formula	space group	case	theory	remark	result	observed
Gd2O3	#206	-	HSEsol	-	highest spin magnetic moment among all atomic sites 6.869 μ_B	-
Gd2Pt3Pd4In16	#65	-	PBE+U	-	highest spin magnetic moment among all atomic sites 6.950 μ_B	-
VSe	#63	pressurized to 2 GPa	DFT (PBE)	-	highest spin magnetic moment among all atomic sites 2.005 μ_B	-
Cr2O3	#167	-	PBEsol+U	-	highest spin magnetic moment among all atomic sites 2.658 μ_B	ordered moment 2.8 μB (corundum, for Cr, neutron diffraction)
Ba2FeNbO6	P4/mmm	-	HSE03	not the ground state	highest spin magnetic moment among all atomic sites 4.206 μ_B	-
Ti5Cr2Rh	#140	-	DFT (PBE)	-	highest spin magnetic moment among all atomic sites 1.130 μ_B	-
Fe2Co4InAl	#166	ε_biax = +2.4% in the (0001) plane	DFT (PBE)	-	highest spin magnetic moment among all atomic sites 2.792 μ_B; energy relative to the unstrained structure 15.15 meV/atom; mean in-plane normal stress in the tension-positive convention 7.793 GPa	-
PbVO3	#99	spins antiparallel between neighbouring (001) planes	SCAN	-	highest spin magnetic moment among all atomic sites 0.974 μ_B	-